Calculated properties

When Bi<sub>2</sub>AlLa [P6/mmm, No. 191] is calculated with DFT (PBEsol), the heat of formation is -0.54 eV per atom.

When PtTiS<sub>2</sub>Te<sub>2</sub> [P2/m, No. 10] is calculated with DFT-LDA (remark: doubtful: it relaxed to a cell whose proportions differ from the given one's by over 8%), the heat of formation is -0.77 eV per atom.

We ran PET-MAD-S 1.6 (machine-learned potential) on PbSi<sub>3</sub>C<sub>2</sub>Ge<sub>2</sub> [P-4m2, No. 115] and found that its heat of formation is 0.12 eV per atom.

When In<sub>5</sub>Zn [Cmmm, No. 65] is calculated with vdW-DF3-opt1 (remark: doubtful: it includes the strain energy of another functional's geometry), the heat of formation is 0.06 eV per atom.

We ran DFT (PBEsol) on ZnSnPbSe<sub>3</sub> [Imm2, No. 44] and found that its heat of formation is -0.42 eV per atom.

We ran mBEEF on ordered Cs<sub>0.5</sub>Na<sub>0.5</sub>BiTi<sub>2</sub>O<sub>6</sub> [Amm2, No. 38] (remark: doubtful: it includes the strain energy of another functional's geometry) and found that its heat of formation is -2.60 eV per atom.

We ran DFT (PBEsol) on AlPdLa [P-6m2, No. 187] and found that its heat of formation is -0.69 eV per atom.

We ran DFT (PBEsol) on Pt<sub>3</sub>Zr<sub>5</sub> [P-4m2, No. 115] and found that its heat of formation is -0.76 eV per atom.

We ran r2SCAN meta-GGA on Cu8Ga [I4/mmm] and found that its heat of formation is -0.05 eV per atom.

When Mg<sub>4</sub>RbAs<sub>3</sub> [P4/mmm, No. 123] is calculated with HSE06 hybrid DFT, the heat of formation is -0.76 eV per atom.

When HgSn<sub>2</sub>Pb<sub>2</sub>S<sub>5</sub> [Cm, No. 8] (Cm site ordering, fraction of unlike pairs = 50%) is calculated with SevenNet-0 (machine-learned potential), the heat of formation is -0.41 eV per atom.

We ran DFT (PBEsol) on In2Ga3N3Sb2 [R3m] and found that its heat of formation is -0.09 eV per atom.